{"compound": "Ge5Si", "space_group": "Pbam, No. 55", "system": "carriers: electrons, per-atom: 0.1", "method": "r2SCAN", "T_c at 0.1 e/atom electron doping (r2SCAN) [K]": 3.7, "superconducting T_c from an anisotropic r2SCAN calculation with 0.1 extra electrons/atom [K]": 3.7, "r2SCAN logarithmically averaged phonon energy ħω_log with 0.1 added electrons per atom [meV]": 10.7}
{"compound": "zinc blende Ge0.5Si0.5", "space_group": "F-43m, No. 216", "system": "carriers: electrons, per-atom: 0.1", "method": "r2SCAN", "T_c at 0.1 e/atom electron doping (r2SCAN) [K]": 0.4, "superconducting T_c from an anisotropic r2SCAN calculation with 0.1 extra electrons/atom [K]": 0.4, "r2SCAN electron-phonon coupling constant λ at a doping of 0.1 electrons per atom": 0.36, "r2SCAN logarithmically averaged phonon energy ħω_log with 0.1 added electrons per atom [meV]": 19.5}
{"compound": "O3-NaScO2", "space_group": "R-3m, No. 166", "system": "carriers: electrons, per-atom: 0.1", "method": "r2SCAN", "T_c at 0.1 e/atom electron doping (r2SCAN) [K]": 4.7, "superconducting T_c from an anisotropic r2SCAN calculation with 0.1 extra electrons/atom [K]": 5.2, "r2SCAN electron-phonon coupling constant λ at a doping of 0.1 electrons per atom": 0.50, "r2SCAN logarithmically averaged phonon energy ħω_log with 0.1 added electrons per atom [meV]": 34.7}
{"compound": "ScSiSe3", "space_group": "R-3", "system": "carriers: electrons, per-atom: 0.1", "method": "r2SCAN", "T_c at 0.1 e/atom electron doping (r2SCAN) [K]": 0.0, "superconducting T_c from an anisotropic r2SCAN calculation with 0.1 extra electrons/atom [K]": 0.0, "r2SCAN electron-phonon coupling constant λ at a doping of 0.1 electrons per atom": 0.12, "r2SCAN logarithmically averaged phonon energy ħω_log with 0.1 added electrons per atom [meV]": 19.4}
{"compound": "CdSc2O4", "space_group": "Fd-3m, No. 227", "system": "carriers: electrons, per-atom: 0.1", "method": "r2SCAN", "T_c at 0.1 e/atom electron doping (r2SCAN) [K]": 12.8, "superconducting T_c from an anisotropic r2SCAN calculation with 0.1 extra electrons/atom [K]": 19.1, "r2SCAN electron-phonon coupling constant λ at a doping of 0.1 electrons per atom": 0.97, "r2SCAN logarithmically averaged phonon energy ħω_log with 0.1 added electrons per atom [meV]": 17.3}
{"compound": "spinel ZnSc2O4", "system": "carriers: electrons, per-atom: 0.1", "method": "r2SCAN", "T_c at 0.1 e/atom electron doping (r2SCAN) [K]": 1.9, "superconducting T_c from an anisotropic r2SCAN calculation with 0.1 extra electrons/atom [K]": 2.2, "r2SCAN electron-phonon coupling constant λ at a doping of 0.1 electrons per atom": 0.42, "r2SCAN logarithmically averaged phonon energy ħω_log with 0.1 added electrons per atom [meV]": 34.0}
{"compound": "GeSi5", "space_group": "Pbam, No. 55", "system": "carriers: electrons, per-atom: 0.1", "method": "r2SCAN", "T_c at 0.1 e/atom electron doping (r2SCAN) [K]": 0.7, "superconducting T_c from an anisotropic r2SCAN calculation with 0.1 extra electrons/atom [K]": 0.8, "r2SCAN electron-phonon coupling constant λ at a doping of 0.1 electrons per atom": 0.40, "r2SCAN logarithmically averaged phonon energy ħω_log with 0.1 added electrons per atom [meV]": 20.6}
{"compound": "orthorhombic SiSe2", "system": "carriers: electrons, per-atom: 0.1", "method": "r2SCAN", "T_c at 0.1 e/atom electron doping (r2SCAN) [K]": 16.2, "superconducting T_c from an anisotropic r2SCAN calculation with 0.1 extra electrons/atom [K]": 17.7, "r2SCAN electron-phonon coupling constant λ at a doping of 0.1 electrons per atom": 1.85, "r2SCAN logarithmically averaged phonon energy ħω_log with 0.1 added electrons per atom [meV]": 8.9}